Computed values

HfTiSi2 (Pmc21) by LDA (remark: doubtful: it includes the strain energy of another functional's geometry) → formation energy -0.9 eV per atom
MgZnO2 (P3m1), neutral oxygen vacancy (site 6 of 6), 36-atom cell, μi = μi(pure element) by MACE-MPA-0 (machine-learned potential) → formation energy 4.2 eV
HfNb3N4 (100) (Imm2), t_film = 7.5 Å by PBE → mean distance to the nearest neighbour 2.114 Å, distance between the film's outermost nuclei 6.055 Å, shortest distance between two atoms 2.007 Å
ZrNb2Mn8Al (P3m1) by SevenNet-0 (machine-learned potential) → elastic Debye temperature 275.8 K